DFT-PBEsol predicts that Cu substituting for Al at the coincidence interface of Al3Sc(111) with Ru(0001) (one solute atom per 0.87 nm², matched at 3:13 surface cells, rotated by 16.1°, Ru strained by 2.7% and 2.7%) (remark: the same calculation in r2SCAN missed its lab check; an idealized interface, with no sites tried inside the Ru; the conductor would break within itself first) has a Rice-Wang change in work of separation per solute atom, solute on the Al3Sc fracture surface (negative if embrittling) of 0.32 eV. DFT-r2SCAN gives Rh substituting for Ga in alpha-Ga2O3 in R-3c, no. 167 a closest rhodium–oxygen distance, charge state 0 of 2.04 Å and a magnitude of the Rh displacement from its lattice site for defect charge 0 of 0.14 Å. DD-RSH-CAM predicts that Ta substituting for Al in ordered In0.5Al0.5P in P-4m2, no. 115 has a closest tantalum–phosphorus distance, charge state +2 of 2.40 Å, a magnitude of the Ta displacement from its lattice site for defect charge +2 of 0.01 Å, a closest tantalum–phosphorus distance, charge state -1 of 2.45 Å and a magnitude of the Ta displacement from its lattice site for defect charge -1 of 0.13 Å. DFT-r2SCAN predicts that an O atom (bonded to 2 In and 2 Zn; 3.31 Å from the defect) at an O vacancy (charge +2; the missing O was bonded to 2 In and 1 Zn; nearest metals In at 2.4 Å, Zn at 2.6 Å, In at 2.8 Å, In at 3.0 Å and In at 3.1 Å) in amorphous indium zinc oxide with an atomic In:Zn ratio of 2:1 (remark: such values missed their lab check; a learned potential made the glass) has an electric quadrupole coupling constant C_Q of the O-17 nucleus of 2.49 MHz and an EFG asymmetry parameter η of 0.10. optB88-vdW//rev-vdW-DF2 predicts that O2 adsorbed on Ir(211) precovered with 1.6 (Cp) per nm² (1.82 nm² cell) (remark: the same calculation in rev-vdW-DF2 missed its lab check on clean surfaces) has an adsorption energy E_ads (negative = bound) of -2.64 eV. r2SCAN on PBEsol geometries gives randomly distributed O interstitials in Ni-Al compound Ni2Al3 in P-3m1, no. 164 (12.0 per 100 lattice sites, begun near sites of Ni, with those atoms pushed between the sites instead) (remark: not fully relaxed) a ΔE per interstitial when the relaxation is started instead from the site chosen by a machine-learned potential of 0.80 eV and a change in energy per interstitial if begun instead on the site that a DFT search chose of 0.58 eV. RPBE on rescaled rev-vdW-DF2 geometries predicts that outward diffusion of H at the Si-terminated ZrSi2(021) surface (axes c < a < b, 1.6 H atoms/nm², from its most stable site up to 2.58 Å deep to that on the surface) (remark: not checked against measurements) has an overall activation barrier Ea (not ZPE-corrected) of 0.02 eV. HSE06 on r2SCAN+rVV10 geometries predicts that polar orthorhombic (Pca21) ZrO2 with Sr on 6.25% of the cation sites and compensating vacancies on 3.12% of the O sites ((111)-oriented film at -2% epitaxial strain, biaxial, one Zr30Sr2O62 special quasirandom structure, uniform switching through the t-phase) (remark: not checked against measurements; the tetragonal structure is distorted; the reversed state isn't stable) has a barrier to reach the tetragonal phase of 15.8 meV per formula unit. LAK on r2SCAN geometries predicts that a Zn atom (bonded to 4 O; to 6 O without the defect; 2.51 Å from the defect) at an O vacancy (charge +2; the missing O was bonded to 2 Ga and 2 Zn; nearest metals Ga at 2.2 Å, Ga at 2.4 Å, Zn at 2.5 Å, Zn at 2.8 Å and Ga at 3.4 Å) in amorphous gallium zinc oxide with an atomic Ga:Zn ratio of 5:1 (remark: such values missed their lab check; a learned potential made the glass) has a ⁶⁷Zn C_Q of -29.4 MHz. r2SCAN+rVV10 predicts that the reaction Al(CH3)3(g) → Al(CH3)2* + CH3* (dissociative adsorption; Al(CH3)2 goes to the N atom and CH3 to the Al atom) at two top atoms that face each other across a trough (bare Al and bare N) on bare AlN(10-10) surface (surface supercell of 1.23 nm²) (remark: this method missed its lab check on barriers; the saddle may be that of another motion) has a barrier height referenced to the adsorbed state of 0.39 eV, an energy of the transition state above the separated reactants of -2.63 eV and a reverse reaction barrier of 0.73 eV. RPBE//r2SCAN+rVV10 predicts that the reaction N-SiH2(NHtBu)* + H → N-SiH(NHtBu)* + H2 (hydrogen abstraction by a radical; following N-H* + SiH2(NHtBu)2 → N-SiH2(NHtBu)* + tBuNH2; the grafted Si is bonded to one NH of the surface) on β-Si3N4(0001) with 6.0 NH2 and 6.0 NH per nm² (1.50 nm² cell) (remark: not checked against measurements) has a ΔE_rxn (separated reactants → separated products) of -0.72 eV, an E_rxn at the preferred site among those considered (non-interacting reactants to non-interacting products) of -0.97 eV, an energy of the adsorbed products relative to the separated reactants, prior to desorption of -0.72 eV and an energy cost of releasing the product molecule from the surface into the gas phase of 0.00 eV. RPBE//rev-vdW-DF2 gives the reaction RhCp(CO)2* + O* → Rh(CO)2* + cyclo[CH(O)CHCHCHCH]* on Rh(100) (remark: this method puts whole depositions too far uphill; an adsorbate's ring lies on the surface, and has nearly left its metal) a ΔE of reaction with adsorbates at infinite separation of -0.35 eV. DFT-r2SCAN predicts that a Zn atom (bonded to 4 O; 3.77 Å from the defect) (the lower in shift of 2 such) at an O vacancy with one H 3.8 Å away (charge -1; as H on metal; the missing O was bonded to 2 Ga and 1 Zn; the metals nearest to the vacant site are Zn at 1.7 Å, Ga at 1.8 Å, Zn at 2.1 Å, Zn at 2.4 Å and Zn at 2.8 Å) in amorphous gallium zinc oxide with an atomic Ga:Zn ratio of 1:2 (remark: not checked against measurements; a learned potential made the glass; metals trap two of the electrons, and in HSE06 such forms are almost never as stable as charge +1; without the cell's charged background, about 0.2 eV higher per unit of positive charge; with the core hole its sign may differ) has a Zn 1s BE shift (initial state only) vs. mean Zn BE of the defect-free film of 0.15 eV and an initial-state Zn 1s core-level shift (CLS) from the same atom's binding energy in the pristine structure of -0.08 eV. r2SCAN with half a core hole predicts that an O atom (neighbours Ga at 1.89 Å (which has 4 O), Zn at 1.97 Å (3 O), Zn at 2.06 Å (4 O), Zn at 2.28 Å (5 O); 2.22 Å from the defect) at an O vacancy (charge +2; the missing O was bonded to 4 Zn; nearest metals Zn at 2.1 Å, Zn at 2.4 Å, Zn at 2.6 Å, Zn at 3.0 Å and Ga at 3.2 Å) in amorphous gallium zinc oxide with an atomic Ga:Zn ratio of 1:5 (spectrum broadened by 1 eV, photon energies calibrated using the experimental ZnO peak) (remark: not checked against measurements; a learned potential made the glass; includes a lasting rearrangement of the glass) has an absolute height of the 1st of 2 peaks in the oxygen K-edge absorption spectrum of 1.16 Mb and a cross section at the 2nd of 2 maxima in the O K-edge NEXAFS of 0.56 Mb. BEEF-vdW on rev-vdW-DF2 geometries predicts that an ordered monolayer of the thiol C12H26S (R-SH → RS* + ½ H2, R = dodecyl) on clean Co(0001) single-crystal surface (molecules packed at 3.81 per nm², 1 to a cell) (remark: not checked against measurements; uncertain by about 0.2 μB) has a spin moment of the ferromagnetic slab after coating minus that before of -0.4 μB per molecule. HSE06 ΔSCF on r2SCAN geometries predicts that Br substituting for Te next to a Cd vacancy in zinc-blende CdTe in F-43m, no. 216 (charge -1, atom: Br with 3 Cd at 2.84 Å, part of the defect) (remark: such values missed their lab check, which had only other elements) has a Br 3d core-level shift with respect to Br_Te in the +1 charge state of -0.72 eV.